Simulation summary

Crystal & Space group & System & Functional & WF [eV] & observed \\
\hline
Cu2DyGe2 & I4/mmm, #139 & (116) slab & r2SCAN & 4.1 & - \\
Pt$_{4}$Cu$_{3}$Si(112) surface & I4/mmm & - & r2SCAN & 4.9 & - \\
GdHgCd2 & Cmcm & (150) surface & r2SCAN & 3.9 & - \\
La3In4Ge & I4/mcm & (101) surface & r2SCAN+rVV10 & 3.6 & - \\
Nb$_{5}$Ga$_{3}$(321) surface & I4/mcm & - & r2SCAN & 4.1 & - \\
ScPd$_{3}$Sn(001) surface & Cmcm & - & r2SCAN & 4.3 & - \\
Li$_{2}$Ag$_{6}$Al(001) surface & P4$_{2}$/mnm & - & r2SCAN & 3.9 & - \\
mu-Mo$_{6}$Fe$_{7}$(20$\bar{2}$5) surface & - & - & r2SCAN & 4.4 & - \\
NiCuAl(001) surface & Cmcm & no spin & RPBE & 4.6 & - \\
TaNb$_{2}$Pd(010) surface & Cmmm & - & r2SCAN & 4.4 & - \\
ScRu$_{2}$Sb(111) surface & Fm$\bar{3}$m & - & r2SCAN & 3.0 & - \\
Ta$_{4}$Nb$_{4}$Ru(10$\bar{1}$) surface & C2/m & - & r2SCAN & 4.0 & - \\
SrGa$_{2}$(10$\bar{1}$1) surface & P6/mmm & - & r2SCAN & 3.4 & - \\
BaAl$_{3}$Si(110) surface & I4mm & - & PBEsol & 3.5 & - \\
Nb$_{5}$Ge$_{4}$(010) surface & Pnma & - & r2SCAN & 4.7 & - \\
ZrAu$_{3}$(021) surface & Pmmn & - & r2SCAN & 4.5 & - \\
PbLu$_{2}$O$_{2}$(102) surface & I4/mmm & - & r2SCAN & 3.1 & - \\
Cu$_{3}$Ge(221) surface & Pm$\bar{3}$m & - & r2SCAN & 4.6 & Cu3Ge (ε1 (orthorhombic), Pmmn): work function 4.47 eV (film, epitaxial on c-plane sapphire, twinned, average over surface, KPFM) \\
MnFe$_{2}$Sn$_{3}$(110) surface & Cmmm & - & r2SCAN & 4.3 & - \\
Ti5TaN6 & C2/m & (131) surface & r2SCAN & 2.8 & - \\
NbPd$_{6}$Ag(111) surface & P4/mmm & - & r2SCAN & 4.7 & - \\
FeGa2O4 & Imma & (001) surface & r2SCAN & 5.7 & - \\
Hf3Zn4Ga4 & Immm & (121) surface & r2SCAN & 4.3 & - \\
Mg3Au6In & P21/m & (10-2) surface & r2SCAN & 4.5 & - \\